Q: What does SevenNet-0 (machine-learned potential) give for Ca5Au4Mg in P4/mmm, No. 123?
A: The Voigt–Reuss–Hill shear modulus is 14.81 GPa, the VRH Young's modulus is 39.48 GPa, the second-order elastic constant C11 is 61.53 GPa, the second-order elastic constant C12 is 33.90 GPa, the second-order elastic constant C13 is 31.34 GPa and the second-order elastic constant C33 is 44.76 GPa.

Q: What does PET-OMat-S (machine-learned potential) give for Mg2Pt2Ga3 in C2/m, No. 12?
A: The Voigt–Reuss–Hill shear modulus is 38.34 GPa, the VRH Young's modulus is 100.7 GPa, the Voigt-Reuss-Hill Poisson ratio ν_VRH is 0.312, the polycrystalline P-wave velocity is 4.011 km/s, the polycrystalline shear wave velocity is 2.095 km/s and the Θ_D (elastic) is 268.3 K.

Task: estimate the MACE-MPA-0 (machine-learned potential) result for TaSi3C4 in Amm2, No. 38.
Answer: Voigt–Reuss–Hill shear modulus 86.03 GPa, VRH Young's modulus 222.8 GPa, Voigt-Reuss-Hill Poisson ratio ν_VRH 0.295, polycrystalline P-wave velocity 7.261 km/s, polycrystalline shear wave velocity 3.916 km/s and Θ_D (elastic) 575.1 K

Q: What does MACE-MPA-0 (machine-learned potential) give for Cs2NaVI6 in P-3m1, No. 164?
A: The Voigt–Reuss–Hill shear modulus is 4.88 GPa, the VRH Young's modulus is 12.16 GPa, the second-order elastic constant C11 is 18.15 GPa, the second-order elastic constant C12 is 6.18 GPa, the second-order elastic constant C13 is 1.55 GPa and the second-order elastic constant C33 is 17.34 GPa.

Task: estimate the PET-MAD-S 1.6 (machine-learned potential) result for Nb4Pt2In5 in P2/m, No. 10.
Answer: Voigt–Reuss–Hill shear modulus 62.26 GPa, VRH Young's modulus 160.0 GPa, Voigt-Reuss-Hill Poisson ratio ν_VRH 0.285, polycrystalline P-wave velocity 4.421 km/s, polycrystalline shear wave velocity 2.424 km/s and Θ_D (elastic) 301.4 K

Task: estimate the PET-OMat-S (machine-learned potential) result for CeMnOTe2 in C2/m, No. 12.
Answer: Voigt–Reuss–Hill shear modulus 28.72 GPa, VRH Young's modulus 72.62 GPa, Voigt-Reuss-Hill Poisson ratio ν_VRH 0.264, polycrystalline P-wave velocity 3.634 km/s, polycrystalline shear wave velocity 2.057 km/s and Θ_D (elastic) 240.1 K

Q: What does MACE-MPA-0 (machine-learned potential) give for Ni3AuCu2Sb2 in Amm2, No. 38?
A: The Voigt–Reuss–Hill shear modulus is 20.69 GPa, the VRH Young's modulus is 58.45 GPa, the Voigt-Reuss-Hill Poisson ratio ν_VRH is 0.413, the polycrystalline P-wave velocity is 3.665 km/s, the polycrystalline shear wave velocity is 1.412 km/s and the Θ_D (elastic) is 193.8 K.

Task: estimate the EAM (force field) result for Fe5CoPd4 in Cmmm.
Answer: Voigt–Reuss–Hill shear modulus 52.58 GPa, VRH Young's modulus 142.8 GPa, Voigt-Reuss-Hill Poisson ratio ν_VRH 0.358, polycrystalline P-wave velocity 4.946 km/s, polycrystalline shear wave velocity 2.323 km/s and Θ_D (elastic) 330.9 K

Task: estimate the EAM (force field) result for Ni5Co2Pt4 in Cm.
Answer: Voigt–Reuss–Hill shear modulus 57.70 GPa, VRH Young's modulus 158.0 GPa, Voigt-Reuss-Hill Poisson ratio ν_VRH 0.369, polycrystalline P-wave velocity 4.324 km/s, polycrystalline shear wave velocity 1.968 km/s and Θ_D (elastic) 287.9 K

Task: estimate the MACE-MPA-0 (machine-learned potential) result for VCoSi in P-62m, No. 189.
Answer: Voigt–Reuss–Hill shear modulus 86.61 GPa, VRH Young's modulus 226.8 GPa, second-order elastic constant C11 296.6 GPa, second-order elastic constant C12 118.1 GPa, second-order elastic constant C13 177.9 GPa and second-order elastic constant C33 242.3 GPa

Task: estimate the GFN1-xTB (tight binding) result for Pd7Tl in Fm-3m, No. 225.
Answer: Voigt–Reuss–Hill shear modulus 21.85 GPa, VRH Young's modulus 61.96 GPa, second-order elastic constant C11 141.8 GPa, second-order elastic constant C12 117.5 GPa, second-order elastic constant C44 32.37 GPa and Voigt-Reuss-Hill Poisson ratio ν_VRH 0.418

Q: What does SevenNet-l3i5+D3(BJ) (machine-learned potential) give for CdAl2O4 in P21/m?
A: The Voigt–Reuss–Hill shear modulus is 54.01 GPa, the VRH Young's modulus is 142.8 GPa, the Voigt-Reuss-Hill Poisson ratio ν_VRH is 0.322, the polycrystalline P-wave velocity is 6.277 km/s, the polycrystalline shear wave velocity is 3.213 km/s and the Θ_D (elastic) is 490.2 K.

Task: estimate the PET-OMat-S (machine-learned potential) result for MgLaNi2Bi2 in P-3m1, No. 164.
Answer: Voigt–Reuss–Hill shear modulus 25.35 GPa, VRH Young's modulus 68.06 GPa, second-order elastic constant C11 123.9 GPa, second-order elastic constant C12 60.79 GPa, second-order elastic constant C13 47.38 GPa and second-order elastic constant C33 97.11 GPa

Task: estimate the MACE-MPA-0 (machine-learned potential) result for AuCuTe in Cmcm, No. 63.
Answer: Voigt–Reuss–Hill shear modulus 11.37 GPa, VRH Young's modulus 30.99 GPa, Voigt-Reuss-Hill Poisson ratio ν_VRH 0.362, polycrystalline P-wave velocity 2.400 km/s, polycrystalline shear wave velocity 1.116 km/s and Θ_D (elastic) 130.6 K

Q: What does PET-MAD-S 1.6 (machine-learned potential) give for AuPd4 in I4/mmm, No. 139?
A: The Voigt–Reuss–Hill shear modulus is 39.71 GPa, the VRH Young's modulus is 110.1 GPa, the second-order elastic constant C11 is 216.2 GPa, the second-order elastic constant C12 is 114.0 GPa, the second-order elastic constant C13 is 149.2 GPa and the second-order elastic constant C33 is 190.6 GPa.

Q: What does PET-OMAD-S (machine-learned potential) give for K4HClBr2 in P2/m?
A: The Voigt–Reuss–Hill shear modulus is 8.16 GPa, the VRH Young's modulus is 20.50 GPa, the Voigt-Reuss-Hill Poisson ratio ν_VRH is 0.256, the polycrystalline P-wave velocity is 3.255 km/s, the polycrystalline shear wave velocity is 1.864 km/s and the Θ_D (elastic) is 195.9 K.

Q: What does MACE-MPA-0 (machine-learned potential) give for SrRuFeO6 in P-31c, No. 163?
A: The Voigt–Reuss–Hill shear modulus is 29.09 GPa, the VRH Young's modulus is 77.09 GPa, the maximum zone-centre vibrational frequency of the computational cell is 640.7 cm⁻¹, the ΔE relative to the P312 configuration is -4.024 meV/atom, the Voigt-Reuss-Hill Poisson ratio ν_VRH is 0.325 and the polycrystalline P-wave velocity is 5.039 km/s.

Task: estimate the PET-OMat-S (machine-learned potential) result for CaCuFeGe2 in I-4m2 (remark: not the ground state).
Answer: Voigt–Reuss–Hill shear modulus 41.50 GPa, VRH Young's modulus 106.6 GPa, second-order elastic constant C11 133.7 GPa, second-order elastic constant C12 42.67 GPa, second-order elastic constant C13 64.11 GPa and second-order elastic constant C33 133.0 GPa

Task: estimate the PET-OMat-S (machine-learned potential) result for Fe4Ag3Pt2 in Imm2, No. 44.
Answer: Voigt–Reuss–Hill shear modulus 40.45 GPa, VRH Young's modulus 108.0 GPa, Voigt-Reuss-Hill Poisson ratio ν_VRH 0.335, polycrystalline P-wave velocity 3.733 km/s, polycrystalline shear wave velocity 1.860 km/s and Θ_D (elastic) 253.2 K

Task: estimate the PET-OMat-S (machine-learned potential) result for MgNbCo2 in Fm-3m, No. 225.
Answer: Voigt–Reuss–Hill shear modulus 71.85 GPa, VRH Young's modulus 186.1 GPa, second-order elastic constant C11 225.9 GPa, second-order elastic constant C12 114.5 GPa, second-order elastic constant C44 85.17 GPa and Voigt-Reuss-Hill Poisson ratio ν_VRH 0.295

Q: What does PET-OMAD-S (machine-learned potential) give for Ru5RhPt2 in P3m1, No. 156?
A: The Voigt–Reuss–Hill shear modulus is 124.6 GPa, the VRH Young's modulus is 328.9 GPa, the second-order elastic constant C11 is 527.1 GPa, the second-order elastic constant C12 is 193.3 GPa, the second-order elastic constant C13 is 195.9 GPa and the second-order elastic constant C33 is 511.9 GPa.

Task: estimate the MACE-MPA-0 (machine-learned potential) result for ScAgSe2 in P3m1, No. 156.
Answer: Voigt–Reuss–Hill shear modulus 16.31 GPa, VRH Young's modulus 44.62 GPa, second-order elastic constant C11 79.57 GPa, second-order elastic constant C12 35.92 GPa, second-order elastic constant C13 46.81 GPa and second-order elastic constant C33 92.44 GPa

Task: estimate the PET-OMat-S (machine-learned potential) result for Si2CAs4 in Aea2, No. 41.
Answer: Voigt–Reuss–Hill shear modulus 8.43 GPa, VRH Young's modulus 22.59 GPa, Voigt-Reuss-Hill Poisson ratio ν_VRH 0.340, polycrystalline P-wave velocity 3.110 km/s, polycrystalline shear wave velocity 1.530 km/s and Θ_D (elastic) 176.7 K

Q: What does PET-OMat-S (machine-learned potential) give for Pd4Ge in P-1, No. 2?
A: The Voigt–Reuss–Hill shear modulus is 36.00 GPa, the VRH Young's modulus is 99.88 GPa, the Voigt-Reuss-Hill Poisson ratio ν_VRH is 0.387, the polycrystalline P-wave velocity is 4.256 km/s, the polycrystalline shear wave velocity is 1.825 km/s and the Θ_D (elastic) is 247.3 K.